DFT results

Calculations on CaZn2Si2 (space group I4/mmm) with r2SCAN meta-GGA yield a density of states within about 0.4 eV of the Fermi level of 0.193 states/eV per atom.
Calculations on the Ga_Ge defect in Ge2Mg6Sr (space group P4/mmm) (1/8 substitution) with DFT (PBEsol) yield a density of states within about 0.4 eV of the Fermi level of 0.354 states/eV per atom.
Calculations on the neutral Sc_Te defect (site 1 of 3) in Sc5SiTe5 (space group P-1) (33-atom supercell) with AM05 yield a density of states within about 0.4 eV of the Fermi level of 0.502 states/eV per atom.
With r²SCAN+SOC, we obtain for the Sn_Pd defect in In3Pd2 (space group P-3m1) (16.7% Sn-doped) a density of states within about 0.4 eV of the Fermi level of 0.345 states/eV per atom.
With BEEF-vdW, we obtain for Ca2CuO3 (space group Immm) a density of states within about 0.4 eV of the Fermi level of 0.132 states/eV per atom.
Calculations on CoInNiSb (space group Pmma) with r2SCAN meta-GGA yield a density of states within about 0.4 eV of the Fermi level of 0.549 states/eV per atom, a spin polarisation near the Fermi level of -21.63 % and a largest spin moment on one atom of 1.155 μB.
With DFT (PBEsol), we obtain for TiNiAl5 (space group P4/mmm) a density of states within about 0.4 eV of the Fermi level of 0.483 states/eV per atom.
With r²SCAN+SOC, we obtain for Ca2NbNi3As4 (space group C222) a density of states within about 0.4 eV of the Fermi level of 0.468 states/eV per atom.
With r2SCAN meta-GGA, we obtain for GeSn2Zr6 (space group P-62m) a density of states within about 0.4 eV of the Fermi level of 0.538 states/eV per atom.
With vdW-DF, we obtain for Ca3In4Mg7 (space group P-1) a density of states within about 0.4 eV of the Fermi level of 0.478 states/eV per atom.
With DFT (PBEsol), we obtain for Tl substituting for Al in Sc2AlSi2 (space group P4/mbm) (1 in 6) a density of states within about 0.4 eV of the Fermi level of 0.390 states/eV per atom.
With HSE06 hybrid DFT, we obtain for VW2 (space group I4/mmm) a density of states within about 0.4 eV of the Fermi level of 0.420 states/eV per atom.